DFT results

compound  space group  system  functional  result  experimental value
Fe3Al2Si3  P-1  -  PBEsol  net spin moment 0.00 Bohr magnetons per atom  -
Nb-W compound NbW8  R-3  (5-1-43) face  r2SCAN  E_surf 3.63 J m⁻²  -
(31-3)-oriented ordered Mg0.25Zn0.75O surface  Cm  -  r2SCAN  E_surf 1.26 J m⁻²  -
strontium indium germanide Sr2InGe3  Pnma  -  r2SCAN  mean formation energy of a set of vacancies 1.13 eV  -
Ca-Ni-Zn compound Ca3Ni3Zn  Cmcm  (021) face, spin-restricted  r2SCAN+rVV10  E_surf 0.94 J m⁻²  -
erbium rhodium aluminum germanide Er2RhAl4Ge2  I4/mmm  (001) face, slab: large  RPBE  Cl adsorption energy (RPBE) -2.22 eV; DFT-RPBE OH adsorption energy -1.55 eV; E_ads(Cl) − E_ads(OH) (RPBE) -0.67 eV  -
AgCuHgSe4Si  I-4  O(Se) center  the study of a defect (r2SCAN, against HSE06's band edges)  energy of formation of the defect with the Fermi energy at the gap centre, in the growth limit that favours it 2.10 eV  -
GaGeTe  R-3m  -  optB88-vdW  volumetric mass density 5.19 g/cm3; decomposition energy (negative if stable) 1 meV per atom; D(E_F) 0.01 per eV per atom  density = 5.46 g/cm³ (rhombohedral, calculated from lattice parameters, X-ray)
CGa3N3Si  Pm  -  HSE06  net spin moment 0.00 Bohr magnetons per atom  -
Ca2MgTeO6  C2/m  (11-1) surface  r2SCAN  CO adsorption energy at a metal or metalloid cation site -0.37 eV  -
magnesium zinc telluride MgZn2Te3  Cc  Ni(i) center  the study of a defect (r2SCAN+rVV10, against HSE06's band edges)  energy of formation of the defect with the Fermi energy at the gap centre, in the growth limit that favours it 1.76 eV; energy to form the interstitial from its elemental reservoir at a mid-gap Fermi level 1.76 eV  -
alpha-Zr  P63/mmc  spin-restricted  r2SCAN+rVV10  volumetric mass density 6.51 g/cm3; cohesive energy per atom 5.97 eV atom⁻¹; D(E_F) 0.763 per eV per atom  Zr (P63/mmc): cohesive energy = 6.25 eV per atom (tabulated as surface binding energy, taken equal to cohesive energy); Zr (α, P63/mmc): density = 6.5 g/cm³